Simulation summary

Cu3Sc2AlO6 (space group P63/mcm)
functional: r²SCAN+U
magnetization M: 0.00 Bohr magnetons per atom

VAlDy2O6 (space group P21/c, monoclinic)
functional: r²SCAN+U
remark: 4f moments left out; the magnetic order is undecided
magnetization M: 0.00 Bohr magnetons per atom

Hg2CdZnS4 (space group Pmn21)
functional: r²SCAN+rVV10
magnetization M: 0.00 Bohr magnetons per atom

Re3W6Ti (space group P4/mmm, tetragonal)
functional: DFT (PBEsol)
magnetization M: 0.00 Bohr magnetons per atom

tetragonal zircon BiVO4 (space group I41/amd)
functional: r²SCANh
magnetization M: 0.00 Bohr magnetons per atom

Al4Ga4Cu3Ni (space group R-3m, rhombohedral)
functional: DFT (r2SCAN)
magnetization M: 0.00 Bohr magnetons per atom

Ca3PtP2 (space group Pnma)
functional: DFT (r2SCAN)
magnetization M: 0.00 Bohr magnetons per atom

Mg4B2O3 (space group P-3m1)
functional: DFT (r2SCAN)
magnetization M: 0.00 Bohr magnetons per atom

CaMgTe2O6 (space group Pnma, orthorhombic)
functional: DFT (r2SCAN)
magnetization M: 0.00 Bohr magnetons per atom

Mn2Ti3GeO12 (space group C2/m)
functional: r²SCAN+U
magnetization M: 0.00 Bohr magnetons per atom

WFe6O12 (space group R-3, rhombohedral)
functional: DFT (r2SCAN)
magnetization M: 0.00 Bohr magnetons per atom

Pb2Se11 (space group P21212, orthorhombic)
functional: r²SCAN+rVV10
magnetization M: 0.00 Bohr magnetons per atom